Task: estimate the DFT-HSE06 result for Na2MgIrO4 (P2/m).
Answer: computed Eg^dir 1.27 eV